Calculated properties

[a mean-field microkinetic model on RPBE//rev-vdW-DF2 (worse than guessing on published processes)] [Cu(iPr-amd)]2/HCHO thermal ALD of Cu on Cu(111), doses: 10 Pa for 2 s then 100 Pa for 10 s, with 5 s purges, iPr-amd: N,N'-diisopropylacetamidinate (remark: this model missed its lab check; the precursor already loosens a ligand as it lands; the model has no sink for the precursor's carbon, so any that stays limits growth; no growth of Cu; that may be false, as this functional puts deposition too far uphill): net Cu growth per cycle (100 °C) = 0.00 atoms/nm², net Cu growth per cycle (200 °C) = 0.00 atoms/nm², net Cu growth per cycle (300 °C) = 0.00 atoms/nm²